Q: What does r²SCAN+rVV10 give for Al2Me6 adsorbed on bare Cu(111) (associative (non-dissociative) adsorption at 1.14 nm⁻²)?
A: The closest-contact distance between adsorbate H and surface Cu atoms not bonded to each other is 2.42 angstrom.

Task: estimate the optB88-vdW//rev-vdW-DF2 result for the reaction SiSiSi* → Si2* + Si* on Ir(211) (remark: not checked against measurements; an adsorbate's atoms are at most weakly bonded to each other).
Answer: reaction energy E<sub>rxn</sub>, non-interacting separate adsorbates 0.43 eV

Task: estimate the RPBE result for a periodically ordered alloy containing 1 Ge_Si per 8 Si lattice sites in silicon (Si) [Fd-3m] (cell formula Si<sub>7</sub>Ge, SG P-43m, charge 0, tensile axis [111], other σ<sub>ij</sub> = 0) (remark: not checked against measurements; earlier instabilities weren't tested).
Answer: ideal tensile strength (first maximum of the true stress) 17.4 GPa, nominal tensile strain at the stress maximum 17.5 % and Δσ<sub>ideal</sub>/σ<sub>ideal</sub>(pure host) -5.5 %

Q: What does HSE06-D3(BJ)//r²SCAN+rVV10 give for the reaction O-WF5* + Si2H6 → O-WHF4* + SiH2(SiH3)F (ligand swap with a co-reactant; following O-H* + WF6 → O-WF5* + HF; the grafted W is bonded to one O of the surface) on alpha-cristobalite SiO<sub>2</sub> (101) surface, single silanol coverage 4.9 /nm² (1.63 nm² supercell) (remark: not checked against measurements)?
A: The adsorption energy of the reactant before it reacts (negative values mean binding) is -0.44 eV, the reaction energy from separated reactants to separated products is 0.47 eV, the reaction energy for the lowest-energy site found, between separated reactants and separated products is 0.49 eV, the pre-desorption reaction energy, from separated reactants to adsorbed products is -0.06 eV and the energy needed to release the adsorbed product into the gas phase is 0.53 eV.

Task: estimate the RPBE-D3//r²SCAN+rVV10 result for N2H4 adsorbed on hydroxylated wurtzite ZnO(10-10), with 3.0 terminal OH, 3.0 bridging OH and 3.0 H2O per nm² (coverage 0.75 per nm², intact) (remark: not checked against measurements).
Answer: ΔE<sub>ads</sub> (negative means binding) -0.71 eV

Q: What does PBE0-D3(BJ)/SMD//B3LYP-D4 give for the wet-etch step in which NH<sub>3</sub> in water breaks the Si-O bond of the SiO<sub>2</sub> cluster model Si(OH)<sub>3</sub>-OSi(OH)<sub>3</sub> (3 extra explicit H2O, [etchant] = 1 M, associative pathway) (remark: this method missed its lab check)?
A: The largest free energy barrier at 25 °C measured from the reactants or any preceding minimum is 92.2 kJ/mol and the log10 of the reaction rate per bond in 1/s from the Eyring equation at 25 °C with 1 M etchant is -3.4.

Q: What does PBEsol give for W at the fcc Rh Σ9 (221)[1-10] symmetric tilt GB (solute coverage of one atom per 0.87 nm²) (remark: only its sign in r2SCAN was checked against measurements)?
A: The Δ(2γ_int) per solute atom in the Rice-Wang model, solute at its most stable site on either fracture surface (negative = embrittling) is -0.22 eV.

Q: What does r²SCAN give for amorphous gallium zinc oxide (Ga:Zn = 2:1 in atomic ratio) with interstitial hydrogen (charge +1, hydroxyl O bonded to Zn at 1.91, 1.95 and 2.07 Å, next O at 1.59 Å from H) (remark: a learned potential made the glass; this method's wavenumbers just missed their lab check)?
A: The harmonic O-H stretching frequency is 2752 cm^-1, the O–H distance is 1.017 angstrom and the net atomic charge of H from Bader analysis is 0.63 e.

Task: estimate the LAK on r²SCAN geometries result for an In atom (bonded to 6 O at 2.05 to 2.61 Å) in reduced-density amorphous InGaZnO<sub>4</sub> (ρ = 5.24 g cm⁻³) (undefected host, quenched structure no. 8) (remark: such values missed their lab check, which had only other elements; a learned potential made the glass).
Answer: ¹¹⁵In nuclear quadrupole coupling constant (C_Q) -209 MHz

Q: What does transition-state theory on rev-vdW-DF2//r²SCAN+rVV10 give for the reaction Mo(cht)(CO)2* + H2 → Mo(cht)(CO)(H2)* + CO on amorphous Al2O3 with 7.2 OH per nm², carrying the product of Mo(cht)(CO)3 → Mo(cht)(CO)2* + CO (1.11 nm² periodic slab, gas held at 10 Pa) (remark: not checked against measurements; one patch of a glass that a learned potential made; the ligand could probably leave far faster unaided; the slab has a lower form)?
A: The log10 of the net rate per site in s⁻¹ at 150 °C, ignoring competing reactions is -16.5, the log10 of the net rate per site in s⁻¹ at 250 °C, ignoring competing reactions is -12.3, the log10 of the net rate per site in s⁻¹ at 350 °C, ignoring competing reactions is -9.5 and the log10 of the net rate per site in s⁻¹ at 450 °C, ignoring competing reactions is -7.4.

Q: What does HSE06 on r²SCAN geometries give for an O atom (bonded to 4 In; 3.57 Å from the defect) at interstitial H (charge +1; as a hydroxyl; nearest metals In at 2.6 Å, In at 2.6 Å, In at 2.8 Å, In at 2.9 Å and In at 3.1 Å) in a-In–Ga–Zn–O with cation ratio In:Ga:Zn = 3:1:1 (remark: such values missed their lab check; a learned potential made the glass)?
A: The ¹⁷O quadrupolar coupling constant C_Q is 2.57 MHz.

Task: estimate the ωB97X-D3(BJ) result for the homogeneous gas reaction in which Co(CH<sub>2</sub>CHCH<sub>2</sub>)(CO)<sub>2</sub> oxidatively adds NH<sub>3</sub> to afford CoH(CH<sub>2</sub>CHCH<sub>2</sub>)(NH<sub>2</sub>)(CO)<sub>2</sub> (remark: a species has a lower, rearranged form).
Answer: Hirshfeld charge of the cobalt atom in the product 0.05 e

Q: What does ωB97M-V without VV10//ωB97X-D3(BJ) give for gaseous BEt2Cl (name: chlorodiethylborane)?
A: The permanent electric dipole moment is 1.58 D.

Task: estimate the HSE06-D3(BJ)//r²SCAN+rVV10 result for the etch step *HfF3 + HF(g) → *HfF3-F + H (on 1 O) (HF splitting its H-F bond; once the site has reacted with 3 HF) on bare amorphous HfO2 (1.19 nm² cell) (remark: not checked against measurements; one patch of a glass that a learned potential made).
Answer: ΔE<sub>ads</sub> before reaction (negative if bound) -1.14 eV

Task: estimate the transition-state theory on r²SCAN+rVV10 result for the reaction Si-C + H2S → Si-SH + H-C of one molecule with one Si-C bond in hydrogenated amorphous silicon carbonitride (SiCN:H) with 39% H (modelled as Si36N22C28H54) (at one 1.92 Å bond picked for a low transition state, with the attacked Si bonded to 2 N and 2 C, and the leaving C to 1 H and 3 Si at angles of 93°, 102° and 146° to the bond) (remark: not checked against measurements; the glass is a bond-switching model; a higher saddle may lie on the way; no tunnelling or back reaction).
Answer: log10 prefactor (s⁻¹, incl. ZPE term, 25 °C) 11.4, log10(k/s⁻¹) at 400 °C, with the molecule already next to the bond 3.0, log10(r/s⁻¹) for the per-bond rate r at 400 °C and an equilibrium gas pressure of 1 bar 0.0, log10 prefactor (s⁻¹, incl. ZPE term, 400 °C) 11.2, log10(k/s⁻¹) at 900 °C, with the molecule already next to the bond 6.4 and log10(r/s⁻¹) for the per-bond rate r at 900 °C and an equilibrium gas pressure of 1 bar 2.4

Task: estimate the transition-state theory on ωB97M-V//r²SCAN+rVV10 result for Mo(C6H6)2 adsorbed on (0001) surface of β-Si<sub>3</sub>N<sub>4</sub> with 6.0 OH and 6.0 NH groups per square nanometre (1.50 nm² periodic slab, gas held at 10 Pa) (remark: not checked against measurements; a structure isn't fully relaxed; the slab has a lower form).
Answer: lg θ<sub>eq</sub> for molecular adsorption at 250 °C, with no reactions considered -6.1

Task: estimate the r²SCAN+rVV10//rev-vdW-DF2 result for H<sub>2</sub> adsorbed on Mo(110) with a precoverage of 2.3 C<sub>6</sub>H<sub>6</sub> nm⁻² (supercell area of 1.75 nm²) (remark: the same calculation in rev-vdW-DF2 missed its lab check on clean surfaces; it may split as it lands; the clean surface's cell may differ in width).
Answer: shift in adsorption energy vs. the clean surface (positive if weaker) -0.03 eV

Q: What does r²SCAN on r²SCAN+rVV10 geometries give for the reaction Mg-O + H2O → Mg-OH + H-O of one molecule with one Mg-O bond in glassy MgAl<sub>2</sub>O<sub>4</sub> (single typical site, bond length 2.08 Å, first shell of target Mg: 5 O, of leaving O: 1 Al and 3 Mg, angles to the bond at O: 89°, 109°, 128°) (remark: barely checked against measurements; a learned potential made the glass; other bonds change too; probably about 0.2 eV too low, to judge by coupled cluster on molecules; the search is unsure in glasses with a metal; includes the molecule's move from another atom, where it may react more easily)?
A: The barrier height from the molecule's lowest-energy configuration adjacent to the bond is 0.82 eV.

Task: estimate the PBE0-D3(BJ)/SMD//B3LYP-D4 result for the aqueous cleavage of the Si-O bond of Si(CH3)3-OSiH3 (a cluster model of a low-k organosilicate) by H2SO4 (3 further explicit waters, etchant at 1 mol/L, its parts already together, direct path with no adduct) (remark: this method missed its lab check).
Answer: largest free energy barrier at 25 °C measured from the reactants or any preceding minimum 98.7 kJ/mol and log10(k<sub>Eyring</sub>/s⁻¹) per bond at 25 °C with 1 mol/L pre-associated etchant -4.5

Task: estimate the PBEsol on HSE06 geometries result for a Si dangling bond (backed by three Si) (charge +1; 1.0 Å into the Si from the Si/SiO2 interface at the channel's upper face; nearest its centre are Si at 0.0 Å, Si at 2.3 Å and Si at 2.3 Å) in a stack of La-doped HfO2/SiO2 on Si(001) (remark: atoms' shifts narrowly missed their lab check; one small model of the interface).
Answer: mean defect-induced chemical shift of the silicon 2p binding energy (initial state, 2 atoms at 3.6 Å from the defect centre) 0.16 eV, defect-induced Si 2p BE shift in the initial-state approximation (one atom, 3.7 Å from the defect center) 0.20 eV, mean defect-induced chemical shift of the oxygen 1s binding energy (initial state, 2 atoms at 3.7 Å from the defect centre) 0.07 eV, change in Si 2p binding energy on introducing the defect (initial-state model, single atom, lower in value of 2 kinds of site 3.9 Å from the defect centre) 0.05 eV, initial-state ΔBE(Si 2p) due to the defect (single atom, higher ΔBE of 2 site types 3.9 Å from defect center) 0.18 eV and defect-induced Si 2p BE shift in the initial-state approximation (one atom, 4.0 Å from the defect center) 0.17 eV

Q: What does LAK on r²SCAN geometries give for an In atom (bonded to 5 O; 3.91 Å from the defect) at an O vacancy holding one H (charge +1; as H on metal; the missing O was bonded to 2 In and 2 Zn; nearest metals Zn at 2.2 Å, In at 2.2 Å, Zn at 2.6 Å, Zn at 2.6 Å and In at 2.7 Å) in a-In–Ga–Zn–O with cation ratio In:Ga:Zn = 5:1:6 (remark: such values missed their lab check, which had only other elements; a learned potential made the glass)?
A: The ¹¹⁵In nuclear quadrupole coupling constant (C_Q) is 193 MHz.

Task: estimate the HSE06 result for substitutional N at the O site in a-InGaZnO with In:Ga:Zn = 1:3:2 (at an O site with original bond lengths of 1.86 and 1.89 Å (Ga–O) and 2.19 Å (In–O), E<sub>F</sub> at the CBM, relative to ½N<sub>2</sub> and ½O<sub>2</sub>) (remark: a learned potential made the glass; not checked against measurements, and a related check on crystals missed; one site in one model; includes a lasting rearrangement of the glass).
Answer: charged-state formation energy (q = +1) 5.91 eV

Q: What does ωB97M-V//ωB97X-D3(BJ) give for the gas-phase dissociation V(NH2)4⁺ → V(NH2)3⁺ + NH2 (remark: not checked against measurements; unsure, as CCSD(T) disagrees)?
A: The E<sub>diss</sub> at 0 K is 3.15 eV.

Task: estimate the r²SCAN result for vacancy-assisted diffusion of substitutional Sb on Si sites in 4H-silicon carbide [P6<sub>3</sub>mc] (path: the lowest for long-range travel within one plane, charge +1) (remark: not checked against measurements).
Answer: activation energy for migration 5.92 eV

Q: What does scalar-relativistic r²SCAN give for an isolated pair of neutral Al and Pb atoms (lowest electronic state found, the interaction energy over the bare nuclei's repulsion) (remark: not checked against measurements; lacks spin-orbit coupling, which matters here)?
A: The screening function at an interatomic distance of 1.6 Å is 0.00115, the screening function at an interatomic distance of 1.8 Å is 0.000482, the screening function at an interatomic distance of 2 Å is 0.000104, the screening function at an interatomic distance of 2.2 Å is -0.000144 and the screening function at an interatomic distance of 2.4 Å is -0.000300.

Task: estimate the r²SCAN+rVV10 result for wurtzite GaN with Be on 16.7% of the cation sites and Sn on 16.7% of the cation sites (stress-free, one quasi-random Ga32Be8Sn8N48 cell).
Answer: average Z*<sub>Born</sub>(N) for directions perpendicular to c -2.62 e and mean Z*<sub>∥</sub>(N), parallel to c -2.77 e

Task: estimate the binary-encounter-Bethe (BEB) theory on Hartree-Fock orbitals with an ωB97M-V threshold result for gaseous GaMe(NMe2) (name: (dimethylamido)(methyl)gallium) (remark: not checked against measurements).
Answer: total EI cross section (8 eV) 0.114 Å², total EI cross section (10 eV) 0.564 Å², total EI cross section (12 eV) 1.20 Å², total EI cross section (15 eV) 2.38 Å², total EI cross section (20 eV) 5.38 Å² and total EI cross section (30 eV) 9.66 Å²

Task: estimate the r²SCAN-D4//ωB97X-D3(BJ) result for the gas-phase ion-pair formation e⁻ + Ta(NEt)Cl3 → TaCl3⁻ + NEt⁺ (rearranged) + e⁻ (remark: not checked against measurements; a ground state's spin is unsure).
Answer: thermochemical onset at 0 K 11.61 eV

Q: What does r²SCAN+rVV10//rev-vdW-DF2 give for the reaction Ru(cymene)* → Ru(cyclo[C(C(CH3)2)CHCHC(CH3)CHCH])* + H* on Ru(10-11) (cymene: p-cymene) (remark: this method puts whole depositions too far uphill)?
A: The reaction energy E<sub>rxn</sub>, non-interacting separate adsorbates is -0.90 eV.

Task: estimate the r²SCAN+rVV10 result for a C atom (bonded to 2 H, O and C; one of 3 alike) of gaseous triethoxyborane (B(OEt)3) (isolated molecule).
Answer: C-H bond distance 1.09 angstrom, C-O bond distance 1.43 angstrom and bond distance R(C–C) 1.51 angstrom

Q: What does scalar-relativistic MP2 give for an isolated neutral Be–Os atom pair (lowest state found, referenced to the free atoms) (remark: not checked against measurements; lacks spin-orbit coupling, which matters here)?
A: The interaction potential at an internuclear distance of 1.3 Å is 7.584 eV, the interaction potential at an internuclear distance of 1.4 Å is 3.659 eV, the interaction potential at an internuclear distance of 1.5 Å is 1.198 eV and the interaction potential at an internuclear distance of 1.6 Å is -0.289 eV.

Task: estimate the PBE0-D3(BJ) on r²SCAN+rVV10 geometries result for one He atom in organosilicate glass (SiCOH) with CH2 as a quarter of its bridges (modelled as Si32C16O48H32) (at one cell's lowest site, centred 2.93 Å from the nearest atom of the undisturbed glass, closest contact He to H 2.93 Å) (remark: not checked against measurements; the glass is a bond-switching model).
Answer: solution energy E<sub>sol</sub> (gas-phase reference, negative = bound) -0.05 eV